DFT results

1. dissociation of adsorbed cyclo[CH(SiI₃)CHCHCHCH] into adsorbed Cp and SiI₃ on the Si-terminated C49-TiSi₂(021) surface (lattice parameters a < c < b): harmonic transition-state theory on RPBE//rev-vdW-DF2 (remark: the surface itself rearranges; an adsorbate has partly split) log10 of the backward rate constant in s⁻¹ (300 °C, per site at unit coverages) 2.7
2. surface reaction Si₃H₈* → SiH₃SiH₂* + SiH₃* over Si-terminated tetragonal MoSi₂(112) pre-covered by 2.4 adsorbed (CH₃)₃CN per square nanometre, cell cross-section 1.65 nm^2: harmonic transition-state theory on RPBE//rev-vdW-DF2 (remark: the barrier may be too high, as the path starts above the reactants' lowest state; the layer rearranges into a higher form than its reference, and a lower one may exist; only an estimate, as no saddle converged) log10 of the backward rate constant in s⁻¹ (300 °C, per site at unit coverages) -1.1, log10 of the reaction probability per collision from the gas (300 °C, if the layer doesn't block it) -26.4
3. the reaction AlH(Cp)* → AlH* + (Cp)* on Al/Ru-terminated RuAl(110): harmonic transition-state theory on optB88-vdW//rev-vdW-DF2 (remark: the same calculation in rev-vdW-DF2 missed its lab check on barriers) log10 of the backward rate constant in s⁻¹ (300 °C, per site at unit coverages) 9.6
4. dissociation of adsorbed SiH₂(CH₃)₂ into adsorbed SiH(CH₃)₂ and H on Ni(111): harmonic transition-state theory on RPBE//rev-vdW-DF2 (remark: it probably has a faster way to split; no saddle was found on the path) log10 of the backward rate constant in s⁻¹ (300 °C, per site at unit coverages) 3.2, log10 of the reaction probability per collision from the gas (300 °C) -4.1